Computed values

crystal; symmetry; method; theoretical minimum vertical gap between the valence and conduction bands [eV]
La₂NiCoO₆; R3̄; r2SCAN+U; 1.11
K₃Zn₂MnF₉; P4/mmm; r2SCAN+U; 3.29